DFT results

GaN(10-10), with one F on each top Ga and one H on each top N, etch step *Ga + *NH + HCl(g) + H2O(g) → *Ga-Cl + *NH-H + H2O(g) (HCl splitting its H-Cl bond over Ga and NH, with H2O as the proton's relay), 0.99 nm² cell; r2SCAN+rVV10; Ga-Cl distance at the transition state (a bond that the reaction forms): 2.39 Å; O-H distance at the transition state (a bond that the reaction forms): 0.97 Å; N-H distance at the transition state (a bond that the reaction forms): 1.19 Å; scissile Cl–H bond length in the transition structure: 2.46 Å; scissile O–H bond length in the transition structure: 1.40 Å; lower bound on the wavenumber of the unstable (imaginary) mode at the TS: 360 cm⁻¹